Calculated properties

formula	symmetry	case	functional	remark	result
molybdenum monocarbide	#187	rhodium diffusion by exchange with a vacancy, Mo-site substitutional–vacancy pair, vacancy also on the Mo site	r2SCAN meta-GGA	not checked against measurements	E$_b$(solute–vacancy), with E$_b$ > 0 for attraction 0.51 eV
β-phase Si$_3$N$_4$ (0001) surface with areal densities of 6.0 NH$_2$/nm² and 6.0 NH/nm²	-	band of the twist of NH2 bonded to Ru and Si (mixed with the rock of CH3 bonded to C; 2 modes per cell) at the reacting site after the step Ru(dmbd)(CO)3 → Ru(dmbd)(CO)2* + CO (dmbd = 2,3-dimethylbutadiene), simulation cell of 1.5 nm²	r2SCAN+rVV10	such values missed their lab check in r2SCAN+rVV10; the product may have lower forms	mean harmonic wavenumber weighted by IR intensity 1019 1/cm; harmonic band position after H → D exchange 804 1/cm